crystal	system	method	remark	energy of reaction with all species adsorbed separately [eV]
reaction Cu(P(CH3)3)(acac)* → Cu(acac)* + P(CH3)3* on Al/Cu-terminated η2-CuAl(001) (axes b < c < a)	acac: acetylacetonate	optB88-vdW//rev-vdW-DF2	this method puts whole depositions too far uphill	-0.40
the reaction Rh(hfac)(CO)2* → Rh(CF3C(O)CC(CF3)O)(CO)2* + H* on Rh(100)	hfac: hexafluoroacetylacetonate	r2SCAN+rVV10//rev-vdW-DF2	this method puts whole depositions too far uphill	0.29
*CHC(CF3)(O)O → *CHC(CF3)O + *O over Ir(100)	-	r2SCAN+rVV10//rev-vdW-DF2	not checked against measurements	-0.70
reaction vtms* → Si(CH3)3* + CH2CH* on Al/Cu-terminated θ-CuAl2(101)	vtms: vinyltrimethylsilane, SiC5H12	optB88-vdW//rev-vdW-DF2	not checked against measurements	0.13